| formula | space group | system | method | remark | result | measured |
|---|---|---|---|---|---|---|
| LiS (dilithium disulfide) | P6_3/mmc | - | LDA | - | V/N 15.3 Å³ per atom | - |
| In2GaAs3 | P3m1 | Sn on the In site (site 1 of 2), 1/8 substitution | PBE | - | a-axis lattice constant 4.293 Å; unit cell dimension c 10.50 Å; mean dopant–neighbour distance over the 4 closest atoms 2.679 Å; volumetric strain based on volume per atom 1.129 % | - |
| TiMoSeTe3 | P3m1 | Br on the Se site, 1/4 substitution | PET-MAD-S 1.6 (machine-learned potential) | doubtful: it includes the strain energy of another functional's geometry | energy of substitution 0.67 eV | - |
| R8 germanium | - | (11-20) facet, H-capped slab of thickness 12.5 Å | PBE | - | distance between the slab's top and bottom atomic planes, not counting H 11.99 Å; shortest distance between non-H atoms 2.435 Å | - |
| ScTaC2 | R-3m | (11-20) facet, 4.8 Å thin film | PBEsol | - | theoretical band gap 0.00 eV | - |
| WPt2 | Immm | neutral W vacancy, 27-atom cell, Pt-rich | PBE | doubtful: it includes the strain energy of another functional's geometry | formation enthalpy 1.19 eV | - |
| 2H-stannic sulfide | - | atomically thin sheet, 3-layer slab | HSE06@PBE | - | theoretical direct gap Eg,dir 2.507 eV | bulk SnS2 (CdI2 type, P-3m1): smallest direct gap 2.88 eV (single crystal, forbidden direct transitions, optical absorption) |
| La2YLuO6 | P3m1 | - | MACE-MPA-0+D3(BJ) (machine-learned potential) | - | ΔHf -3.70 eV atom⁻¹ | - |
| ordered In0.5Ga0.5N | Pmn2_1 | (100) facet, 5.1 Å thin film | PBE | - | EA 4.74 eV | - |
| Sb2Se3 (diantimony triselenide) | Pnma | atomically thin sheet, 1-layer slab | PBE+D3(BJ) | - | cleaving energy 0.55 J m⁻² | - |
| C49 TiSi2 | Cmcm | (001) surface, 7.1 Å film | LDA | - | DOS within ~0.2 eV of EF 0.458 states/eV per atom | - |
| BiSb3Se2S4 | - | atomically thin sheet | PBEsol | - | mean NN distance 2.682 Å; thickness between the outermost atoms 6.712 Å; a-axis lattice constant 3.933 Å; b lattice parameter 6.852 Å; S–neighbour distance averaged over the 3 closest atoms 2.681 Å | - |